formula  space group  case  functional  result
TiTaSn4  I4/mcm  Hf substituting for Ti, 1 in 4  PET-OMat-S (machine-learned potential)  substitution energy 0.02 eV
SnGe6Si  Cm  neutral Ge vacancy (site 1 of 12), 32-atom cell, from the pure elements  PET-OMat-S (machine-learned potential)  ΔE<sub>f</sub> 1.86 eV
Zr<sub>3</sub>RuRh<sub>2</sub>  P-3m1  Zr-site Ti (Ti<sub>Zr</sub>) (next to 5 Rh and 3 Ru), 1 in 18  hybrid DFT (HSE06)  substitution energy 0.19 eV
Co<sub>2</sub>Ag  P-3m1  -  MACE-MPA-0 (machine-learned potential)  formation enthalpy 0.23 eV atom⁻¹